Calculated properties

r2SCAN+rVV10 predicts that Mg-doped polar orthorhombic ZrO2 (Pca2₁) with Mg on 3.12% of cation sites and charge-compensating vacancies on 1.56% of O sites ((111) film at -1% biaxial strain, one quasi-random Zr31MgO63 cell, uniform polarization reversal with the polar and spacer layers swapping roles) has a VTS per cation of 33.75 Å3 and a calculated energy gap (at the transition state) of 4.22 eV. optB88-vdW//rev-vdW-DF2 predicts that the overall reaction Mo(CH2CHCHCH2)3(g) + 24 N2O(g) → Mo(s) + 12 CO2(g) + 9 H2(g) + 24 N2(g) (remark: this method missed its lab check, putting depositions too far uphill) has a ΔE_rxn (electronic) of -57.25 eV, a free energy change of the reaction at 200 °C, 1 bar of each gas of -73.21 eV, a free energy change of the reaction at 300 °C, 1 bar of each gas of -75.99 eV and a free energy change of the reaction at 400 °C, 1 bar of each gas of -78.84 eV. ωB97X-D3(BJ) predicts that gaseous WH2Cl3 (name: trichlorodihydridotungsten) (remark: a structure keeps a stray imaginary mode) has a minimum Hirshfeld atomic spin population ρs(Cl) of 0.04 and a maximum Hirshfeld atomic spin population for Cl of 0.10. DFT-HSE06 predicts that a Si dangling bond (backed by three Si, a centre of the Pb family) with added H near the interface of SiO2 on Si0.75Ge0.25(110) strained to Si (1.0 Å into the Si0.75Ge0.25 from interface 1) (remark: one site in one model; shallow levels aren't counted; a lower structure may be missing) has a stable charge from the valence band maximum to the conduction band minimum of Si0.75Ge0.25 of 0.00 e.